Calculated properties

transition-state theory on r2SCAN+rVV10 (no better than guessing on published processes) gives the initial uptake of bis(ethylcyclopentadienyl)ruthenium after the inhibitor 3-hexyne (100 Pa; a layer with a one-molecule gap in each cell wherever it stays) on pristine Ru(0001) vs. AlN(0001) (top Al layer capped with 75% NH₂ and 25% NH₃) (gas-phase precursor at a pressure of 10 Pa) (remark: this method missed its lab check on sticking probabilities; first steps on ideal surfaces, not a film's selectivity; this approach missed its lab check on selectivity; uptake on AlN may be too low; uptake on Ru(0001) is rough) a log10 of the relative uptake rate on Ru(0001) versus AlN at 150 °C of 32.3, a log10 of the relative uptake rate on Ru(0001) versus AlN at 250 °C of 25.9 and a log10 of the relative uptake rate on Ru(0001) versus AlN at 350 °C of 21.6.